Computed values

When Mo4NbTa (space group P-3m1, trigonal) is calculated with r²SCAN (remark: without LO-TO splitting), the top zone-centre optical mode is 257 cm^-1. We ran RPA@r2SCAN on AlCuNiTi (space group F-43m, cubic) and found that its E_form is -0.47 eV/atom. We ran HSE06 on ZnKSO4F (space group C2/c, monoclinic) and found that its softest optical mode frequency at q = 0 (negative if unstable) is -60.76 cm^-1. We ran MACE-MPA-0 (machine-learned potential) on AlCa2Ba (space group P4/mmm, tetragonal) and found that its E_form is -0.07 eV/atom.